Crystal; Space group; Functional; Result
SrPtNpO6; P-31c; DFT (r2SCAN); "electron mass (in the ab plane) 4.9 m_e; electron mass (along c) 25 m_e"
K3LaPu2Se6; C2/m; hybrid DFT (HSE06); computed least direct gap 2.56 eV
La4RhInGe4; C2/m, #12; DFT (r2SCAN); "magnetisation 0.014 T; spin polarisation at Fermi level -3 %"
Ag4ZnIn; C2/m, #12; DFT (r2SCAN); "absorption of a small sphere in water (400 to 700 nm) 18 μm²/μm³; absorption of a small sphere in water (700 to 1350 nm) 2.1 μm²/μm³"
La4Pt3Si; Pmm2, #25; DFT (r2SCAN); "shear modulus 19.7 GPa; Young's modulus 54.7 GPa; Poisson ratio 0.39; density 9.44 g/cm³; hydrostatic bulk modulus 81.7 GPa; universal anisotropy index 0.98"
defect chalcopyrite HgIn2Te4; I-4, #82; r²SCAN+rVV10 shifted to the HSE06 gap; "refractive index at 589 nm (across c) 3.73; refractive index at 589 nm (along c) 3.80"
Na2LiInF6; P21/c; DFT (r2SCAN); "mean Bader charge (Na) 0.91 e; mean Bader charge (Li) 0.92 e; mean Bader charge (In) 2.16 e; mean Bader charge (F) -0.82 e"
C16H19ClO2S; P-1, #2; r²SCAN with spin–orbit coupling; "valence spin splitting 0.00 meV; valence spin splitting coefficient α 0.00 eV Å; conduction spin splitting 0.00 meV; conduction spin splitting coefficient α 0.00 eV Å"
Na2Ti9O19; C2/m, #12; r²SCAN shifted to the HSE06 gap; "refractive index at 589 nm (nearly perpendicular to the bc plane) 2.23; refractive index at 589 nm (along b) 2.28; refractive index at 589 nm (at 6° from c) 2.30"
W5RhIr4; P4/mmm, #123; DFT (r2SCAN); "states at the Fermi level per eV per atom of its element (W 5d) 0.46; states at the Fermi level per eV per atom of its element (Rh 4d) 0.29; states at the Fermi level per eV per atom of its element (Ir 5d) 0.26"
La3FeC3; Cmcm, #63; DFT (r2SCAN); largest spin moment within a sphere 1.37 μB
C6H14N8O10S; C2/c, #15; hybrid DFT (HSE06); "computed least direct gap 4.52 eV; computed band gap with spin-orbit coupling 4.38 eV"
LaPd4GaAl2; R-3m, #166; DFT (r2SCAN); "field gradient Vzz (La) -7.34 ×10²¹ V/m²; field gradient's asymmetry (La) 0.00; quadrupole coupling size (La) 36.6 MHz; highest NQR line (La) 7.83 MHz; field gradient Vzz (Ga) 1.04 ×10²¹ V/m²; field gradient's asymmetry (Ga) 0.00"
YV6Ge6; P6/mmm, #191; DFT (r2SCAN); bulk modulus 156 GPa
YMn2Ga4; I4/mmm; DFT (r2SCAN); "nearest neighbours (Ga–Ga) 2.59 Å; nearest neighbours (Mn–Mn) 2.64 Å; nearest neighbours (Y–Ga) 2.86 Å"
AgTi4Se8; R-3m, #166; DFT (r2SCAN); "mean Bader basin volume (Ag) 20.1 Å³; mean Bader basin volume (Ti) 9.7 Å³; mean Bader basin volume (Se) 30.7 Å³"
CaTi2F10; C2, #5; DFT (r2SCAN); "hole mass (at 12° from the normal to the bc plane) 9.7 m_e; hole mass (along b) 11 m_e"
CaNi5Zn7; Imm2, #44; DFT (r2SCAN); "width of hyperbolic range 0.00 eV; mean interband ε2 from 800 to 2500 nm 43"
Na3MnH8; I-42m; DFT (r2SCAN); volume 8.8 Å³ per atom
Na2CaHf3O8; R3m; DFT (r2SCAN); cohesive energy with spin-orbit coupling 6.46 eV/atom
KNa2AgCl4; Cmcm; r²SCAN+rVV10; "electron mass (along a) 0.44 m_e; electron mass (along c) 0.51 m_e; electron mass (along b) 0.52 m_e"
ScHfZnAl; P4mm; DFT (r2SCAN); "unscreened plasma energy of free electrons 2.56 eV; least unscreened plasma energy over polarisations 2.00 eV; lowest plasmon 15.29 eV; sunlight absorbed by an opaque piece 44 %; daylight through a 10 nm film 19 %; width of hyperbolic range 0.00 eV"
RhPt6Cu; P4/mmm, #123; DFT (r2SCAN); "mean Bader charge (Rh) 0.34 e; mean Bader charge (Pt) -0.14 e; mean Bader charge (Cu) 0.48 e"
Ga2VMoO6; C2/c; r²SCAN+U; distance to the next valence band of its spin 0.00 eV